DFT results

When a surface Ru atom (bonded to 9 Ru, and to C of the adsorbate; level with the adsorbate-free surface's top heavy atom; one of 3 alike) beside reacted AlMe2(OiPr) (split into C4H10AlO (on Ru) and CH3 (on Ru)) on bare Ru(0001) (coverage 0.99 per nm²) is calculated with r²SCAN+rVV10 (remark: other products may be lower), the lower end of the Ru–Ru bond-length range is 2.59 angstrom, the upper end of the Ru–Ru bond-length range is 2.73 angstrom and the Ru–C bond length to the adsorbate is 2.30 angstrom.